Calculated properties

| Compound | Space group | System | measured | Functional | Remark | Result |
|---|---|---|---|---|---|---|
| magnesia (MgO) | - | Ni$_\text{i}$ migration, net charge 0 | - | CCSD(T) embedded in RPA+ | this method missed its lab check | ΔE$_{m}$ for three-dimensional migration 0.48 eV |
| Sr$_{2}$RhTaO$_{6}$ | I4/m | vanadium dopant on a Rh site | - | r2SCAN with HSE06 band edges | - | full width at half maximum of the emission band at 300 K for hole capture at charge 0 0.52 eV |
| wurtzite cuprous iodide | P6$_{3}$mc | (11$\bar{2}$0) slab, terminated by CuI over CuI, from the bulk band edges | CuI (F-43m): ionisation energy 5.2 eV | r2SCAN+rVV10 | - | E$_{vac}$ − E$_{VBM}$ 4.75 eV |
| VS2 | P63/mmc | layer: kind 2 of 2 | - | HSE06 | - | calculated bandgap in the monolayer limit 0.92 eV |
| LaPt$_{2}$Zn$_{3}$ | P6/mmm | (0001) slab, terminated by half a layer of Zn over LaPt$_{2}$ | - | r2SCAN | - | mean in-plane tensile surface stress 1.4 N/m |
| α-SrSiO3 | C2/c | Li on Sr's site, site 8f at 0.09 0.24 0.5 | - | r2SCAN with HSE06 band edges | further charges may be stable | N$_{unpaired}$ (q = 0) 1; N$_{unpaired}$ (q = -1) 0.00 |
| YRh$_{5}$ | P6/mmm | (10$\bar{1}$1) slab, terminated by half a layer of Rh over YRh$_{2}$ | - | r2SCAN | - | work function Φ 4.32 eV |
| AgPdF$_{6}$ | P$\bar{1}$ | (01$\bar{1}$) slab, terminated by F over F and F | - | r2SCAN | - | work function Φ 8.64 eV |
| cerium tritelluride (CeTe$_{3}$) | Cmcm | - | - | r2SCAN+rVV10 | - | monolayer density of states at the Fermi level 0.43 per eV per atom; single-layer work function Φ 5.04 eV; net moment μ$_{net}$ of the free-standing layer 0.86 μB per formula unit; single-layer thickness (outermost atoms, center to center) 9.28 angstrom; interlayer distance in the bulk crystal 13.00 angstrom |
| alpha-gallium orthoarsenate | - | O self-interstitial (O$_\text{i}$) | - | r2SCAN with HSE06 band edges | further charges may be stable | ZPL for capture of a valence-band hole (initial charge state -1) 3.42 eV; reorganisation energy λ for hole capture by a centre of charge -1 2.33 eV; free-to-bound emission peak (radiative hole capture, initial q = -1) 1.09 eV; full width at half maximum of the emission band at 300 K for hole capture at charge -1 0.85 eV |
| Ni$_{2}$Ga | P6$_{3}$/mmc | neutral Ni vacancy (V$_\text{Ni}$), site 2c at 1/3 2/3 0.25, Ni-rich | - | r2SCAN | Another defect let the crystal relax to a form that is 6 meV per atom lower, so the crystal may be unstable, though in a metal so small a gain may come from the sampling of k-points | unrelaxed defect formation energy 0.50 eV; variation of the total magnetic moment 0.0 μ_B |
| Ca$_{3}$SbBO$_{3}$ | P6$_{3}$/mmc | C dopant on a Sb site (C$_\text{Sb}$) | - | r2SCAN with HSE06 band edges | - | charge-state transition level (+1/+2) referenced to the VBM 0.03 eV; charge-state transition level (+1/+2) under the CBM 2.87 eV; charge-state transition level (0/+1) referenced to the VBM 0.72 eV; charge-state transition level (0/+1) under the CBM 2.18 eV; charge-state transition level (-1/0) referenced to the VBM 1.33 eV; charge-state transition level (-1/0) under the CBM 1.57 eV |
| Ti$_{4}$C$_{3}$N | Pm$\bar{3}$m | (210) slab, terminated by Ti$_{2}$CN over Ti$_{2}$C$_{2}$ and, on the other side, terminated by Ti$_{2}$C$_{2}$ over Ti$_{2}$CN | - | r2SCAN | - | average surface energy of the two slab faces 2.64 J/m^2; mean tensile surface stress τ (in-plane average) 0.7 N/m |
| ordered Mg$_{0.5}$Cd$_{0.5}$GeAs$_{2}$ | I$\bar{4}$ | In dopant on a Cd site (In$_\text{Cd}$) | - | DD-RSH-CAM | - | charge-state transition level (0/+1) referenced to the VBM 1.24 eV; charge-state transition level (0/+1) under the CBM 0.00 eV |
| Mg2ZnSeS2 | Cmc21 | F on S's site | - | HSE06 | further charges may be stable | charge-state transition level (-1/+1) referenced to the VBM 2.97 eV; charge-state transition level (-1/+1) under the CBM 0.84 eV |
| thorium nitride iodide (ThNI) | P4/nmm | antisite N on the I sublattice (N$_\text{I}$), in the growth that favours it most | - | r2SCAN+rVV10 with HSE06 band edges | - | defect formation energy with E$_{F}$ halfway between the VBM and CBM 2.90 eV |
| ScPSe2S2 | P-1 | (010) surface, ending in Se over S, from the bulk band edges | - | HSE06 | - | CBM depth below vacuum 4.61 eV |
| Ir$_{4}$Ge$_{5}$ | P$\bar{4}$c2 | (104) slab, terminated by Ge over Ge and Ge, from the bulk band edges | - | r2SCAN | - | CBM depth below vacuum 4.38 eV |
| Cu$_{2}$ZnGeSe$_{2}$S$_{2}$ | Pmn2$_{1}$ | Se vacancy (V$_\text{Se}$), in the growth that favours it most | - | r2SCAN with HSE06 band edges | further charges may be stable | defect formation energy with E$_{F}$ halfway between the VBM and CBM 1.61 eV |
| Ba2CaWN4 | Fddd | (001) surface, ending in Ba over Ca, from the bulk band edges | - | HSE06 | - | CBM depth below vacuum -0.33 eV |
| ScTi$_{2}$N$_{2}$ | Immm | neutral N vacancy (V$_\text{N}$), N-rich | - | r2SCAN | - | E$_{form}$ 4.63 eV |
| keutschite (AgCu$_{2}$AsS$_{4}$) | - | S self-interstitial (S$_\text{i}$) | - | r2SCAN with HSE06 band edges | - | emission FWHM at 300 K for electron capture in charge state +1 0.19 eV |
| ordered CuIn$_{0.75}$Al$_{0.25}$Se$_{2}$ | P1 | (001) slab, terminated by Se over In and Se, from the bulk band edges | - | HSE06 | - | E$_{vac}$ − E$_{VBM}$ 5.64 eV |
| CuAuF$_{5}$ | P$\bar{1}$ | (011) slab, terminated by F over F and CuAuF | - | r2SCAN | - | calculated surface bandgap E$_{g}$ 0.64 eV |